DFT results

Compound & Case & Theory & Remark & Isotropic ⁶⁹Ga hyperfine coupling [MHz] & Principal ⁶⁹Ga hyperfine value (smallest in size) [MHz] & Principal ⁶⁹Ga hyperfine value (middle in size) [MHz] & Principal ⁶⁹Ga hyperfine value (largest in size) [MHz] \\
\hline
amorphous InGaZnO4 (cooled at 3 K/ps) & Ga atom (neighbours O at 1.79, 1.84, 1.87 and 1.89 Å; nearest metal Zn at 2.90 Å; 4.47 Å from the defect) at an O vacancy (charge +1; the missing O was bonded to 1 Ga and 2 Zn; nearest metals Ga at 1.8 Å, Zn at 2.1 Å, Zn at 2.1 Å, Zn at 3.2 Å and Zn at 3.5 Å) & r2SCAN & not checked against measurements; a learned potential made the glass; this method's Ga and In couplings were 30 to 70% too small in two measured radicals; the isotropic part lacks core polarization; this form is never the stable one in HSE06 & 69.5 & 66.2 & 66.4 & 76.1 \\
amorphous In-Ga-Zn oxide (In:Ga:Zn = 1:3:2) & Ga atom (neighbours O at 1.81, 1.86 and 1.87 Å; H at 1.69 Å; nearest metal Ga at 2.84 Å; 1.69 Å from the defect) at an O vacancy holding one H (charge 0; as H on metal; the missing O was bonded to 2 Ga and 1 Zn; nearest metals Ga at 1.7 Å, Ga at 1.8 Å, Zn at 2.0 Å, Ga at 3.5 Å and Zn at 3.6 Å) & LAK on r2SCAN geometries & not checked against measurements; a learned potential made the glass; the isotropic part lacks core polarization; this form is never the stable one in HSE06 & -118 & -96.0 & -127 & -131 \\
amorphous GaZnO_x (Ga/Zn = 5/1) & Ga atom (neighbours O at 1.88, 1.92, 1.92, 1.99 and 2.00 Å; nearest metal Ga at 2.72 Å; 3.74 Å from the defect) at an O vacancy (charge +1; the missing O was bonded to 2 Ga and 1 Zn; nearest metals Ga at 1.9 Å, Ga at 2.0 Å, Zn at 2.5 Å, Ga at 3.0 Å and Ga at 3.2 Å) & LAK on r2SCAN geometries & not checked against measurements; a learned potential made the glass; the isotropic part lacks core polarization; this form is never the stable one in HSE06 & 29.8 & 28.6 & 29.0 & 31.9 \\
amorphous Ga2O3 & Ga atom (neighbours O at 1.79, 1.81, 1.81 and 1.97 Å; nearest metal Ga at 2.84 Å; 2.7 Å from the defect) at interstitial H (charge 0; as unbonded H; nearest metals Ga at 2.4 Å, Ga at 2.7 Å, Ga at 2.8 Å, Ga at 2.9 Å and Ga at 3.0 Å) & r2SCAN & a learned potential made the glass; this method's Ga and In couplings were 30 to 70% too small in two measured radicals; the isotropic part lacks core polarization; this form is never the stable one in HSE06 & -22.0 & -21.6 & -21.9 & -22.6 \\
amorphous 1:1:2 indium-gallium-zinc oxide & Ga atom (neighbours O at 1.82, 1.83 and 1.84 Å; nearest metal Zn at 2.82 Å; 1.81 Å from the defect) with the most spin in its sphere at an O vacancy holding one H (charge 0; as H on metal; the missing O was bonded to 1 Ga and 3 Zn; nearest metals Zn at 1.8 Å, Ga at 1.8 Å, Zn at 2.9 Å, Zn at 3.4 Å and Zn at 3.4 Å) & HSE06 on r2SCAN geometries & not checked against measurements; a learned potential made the glass; this method's Ga and In couplings were 30 to 70% too small in two measured radicals; the isotropic part lacks core polarization; this form is never the stable one in HSE06 & 981 & 919 & 922 & 1103 \\
amorphous Ga-Zn oxide (Ga:Zn = 1:1) & Ga atom (neighbours O at 1.78, 1.86, 1.90 and 1.91 Å; nearest metal Ga at 2.76 Å; 4.15 Å from the defect) at an O vacancy (charge +1; the missing O was bonded to 1 Ga and 3 Zn; nearest metals Zn at 1.9 Å, Zn at 1.9 Å, Ga at 2.0 Å, Zn at 2.1 Å and Zn at 3.7 Å) & HSE06 on r2SCAN geometries & not checked against measurements; a learned potential made the glass; this method's Ga and In couplings were 30 to 70% too small in two measured radicals; the isotropic part lacks core polarization; this form is never the stable one in HSE06 & 133 & 128 & 128 & 142 \\
amorphous Ga-Zn oxide (Ga:Zn = 2:1) & Ga atom (neighbours O at 1.85, 1.85, 1.86 and 1.87 Å; nearest metal Zn at 2.82 Å; 7.81 Å from the defect) at an O vacancy holding one H (charge 0; as H on metal; the missing O was bonded to 2 Ga and 1 Zn; nearest metals Ga at 1.9 Å, Ga at 2.0 Å, Zn at 2.1 Å, Ga at 2.6 Å and Zn at 3.1 Å) & r2SCAN & not checked against measurements; a learned potential made the glass; this method's Ga and In couplings were 30 to 70% too small in two measured radicals; the isotropic part lacks core polarization; this form is never the stable one in HSE06 & 92.7 & 89.2 & 89.6 & 99.3 \\
amorphous InGaO_x (In/Ga = 1/5) & Ga atom (neighbours O at 1.77, 1.84 and 1.93 Å; nearest metal Ga at 2.82 Å; 1.97 Å from the defect) with the most spin in its sphere at an O vacancy (charge +1; the missing O was bonded to 1 In and 2 Ga; nearest metals Ga at 1.5 Å, Ga at 2.0 Å, In at 2.5 Å, Ga at 3.3 Å and Ga at 3.6 Å) & HSE06 on r2SCAN geometries & not checked against measurements; a learned potential made the glass; this method's Ga and In couplings were 30 to 70% too small in two measured radicals; the isotropic part lacks core polarization; this form is never the stable one in HSE06 & 1237 & 1172 & 1173 & 1365 \\
amorphous In-Ga-Zn oxide (In:Ga:Zn = 2:3:1) & Ga atom (neighbours O at 1.87, 1.89 and 1.91 Å; nearest metal Ga at 3.12 Å; 1.83 Å from the defect) with the most spin in its sphere at an O vacancy (charge +1; the missing O was bonded to 2 In and 2 Ga; nearest metals Ga at 1.8 Å, Ga at 2.1 Å, In at 2.2 Å, In at 2.5 Å and Zn at 3.3 Å) & LAK on r2SCAN geometries & not checked against measurements; a learned potential made the glass; the isotropic part lacks core polarization; this form is never the stable one in HSE06 & 2401 & 2338 & 2341 & 2524 \\
amorphous 1:2:1 indium-gallium-zinc oxide & Ga atom (neighbours O at 1.82, 1.89, 1.90 and 1.92 Å; nearest metal Zn at 3.03 Å; 4.65 Å from the defect) at an O vacancy (charge +1; the missing O was bonded to 2 Ga and 1 Zn; nearest metals Ga at 1.6 Å, Zn at 2.6 Å, Ga at 2.7 Å, Ga at 2.9 Å and Ga at 3.1 Å) & r2SCAN & not checked against measurements; a learned potential made the glass; this method's Ga and In couplings were 30 to 70% too small in two measured radicals; the isotropic part lacks core polarization; this form is never the stable one in HSE06 & 105 & 101 & 102 & 112 \\
amorphous GaZnO_x (Ga/Zn = 1/2) & Ga atom (neighbours O at 1.81, 1.83, 1.86 and 1.87 Å; nearest metal Zn at 2.82 Å; 4.49 Å from the defect) at an O vacancy (charge +1; the missing O was bonded to 4 Zn; nearest metals Zn at 1.8 Å, Zn at 2.2 Å, Zn at 2.2 Å, Zn at 2.5 Å and Zn at 3.3 Å) & r2SCAN & not checked against measurements; a learned potential made the glass; it may ionize in a larger cell; this method's Ga and In couplings were 30 to 70% too small in two measured radicals; the isotropic part lacks core polarization; this form is never the stable one in HSE06 & 102 & 100 & 100 & 107 \\
amorphous 2:1:3 indium-gallium-zinc oxide & Ga atom (neighbours O at 1.82, 1.83 and 1.91 Å; nearest metal Ga at 2.81 Å; 2.03 Å from the defect) with the most spin in its sphere at an O vacancy (charge +1; the missing O was bonded to 1 In, 1 Ga and 1 Zn; nearest metals Ga at 2.0 Å, Zn at 2.2 Å, In at 2.3 Å, In at 2.9 Å and Zn at 3.2 Å) & HSE06 on r2SCAN geometries & not checked against measurements; a learned potential made the glass; this method's Ga and In couplings were 30 to 70% too small in two measured radicals; the isotropic part lacks core polarization; this form is never the stable one in HSE06 & 1544 & 1479 & 1481 & 1672 \\